First-principles data

Calculations on IrRh2Co9 (No. 189) with RPBE (remark: doubtful: it includes the strain energy of another functional's geometry) yield an energy of mixing ΔE_mix (reference states: IrCo3 and RhCo3, both in space group P-6m2) of -0.864 meV per atom.